When ordered Rb0.5Na2.5As in P4/mmm, No. 123 (temperature: 300) is calculated with PET-OMAD, anharmonic (SCPH), static frequency at 300 K (on a structure that the potential relaxed and DFT didn't), the lowest static optical phonon frequency at Γ (SCPH, ML potential, 300 K) is 24 1/cm.
When CsAgCl2 in I-4m2, No. 119 (temperature: 300) is calculated with PET-OMAD, anharmonic (SCPH), static frequency at 300 K (on a structure that the potential relaxed and DFT didn't), the lowest static optical phonon frequency at Γ (SCPH, ML potential, 300 K) is 42 1/cm.
When Sr3HfP3H in Pm-3m, No. 221 (temperature: 300) is calculated with PET-OMat, anharmonic (SCPH), static frequency at 300 K, on a structure that the potential relaxed and DFT didn't, the lowest static optical phonon frequency at Γ (SCPH, ML potential, 300 K) is -63 1/cm.
When CsCaBr3 in Pm-3m, No. 221 (temperature: 300) is calculated with PET-OMAD, anharmonic (SCPH), static frequency at 300 K (on a structure that the potential relaxed and DFT didn't), the lowest static optical phonon frequency at Γ (SCPH, ML potential, 300 K) is 37 1/cm.